Calculated properties

According to r2SCAN, ZrMnPt6 (P4/mmm) has a crystal density of 17.47 g/cm³, a decomposition energy (negative if stable) of -5 meV atom⁻¹, a cohesion energy of 6.20 eV per atom and a density of states at the Fermi level of 0.68 per eV per atom.